DFT results

| formula | space group | functional | theoretical bandgap [eV] |
|---|---|---|---|
| Co6AlSi | P4/mmm | r2SCAN | 0.00 |
| As1 Be1 P1 Si1 | Cc | GW (G0W0@r²SCAN) | 1.98 |